DFT results

| formula | case | theory | remark | segregation energy at the most stable site, relative to a substitutional site in bulk CuAl2 (negative = favorable segregation) [eV] |
|---|---|---|---|---|
| ruthenium substituting for copper at the coincidence interface between Al-terminated θ-CuAl2(001) and Ta-terminated WC-type TaN(0001) | area per solute 1.08 nm², supercell with 3:15 surface cells, rotation angle 15°, in-plane strains in TaN of 0.1% and -3.7% | r2SCAN meta-GGA | not checked against measurements; an idealized interface, with no sites tried inside the TaN | -0.68 |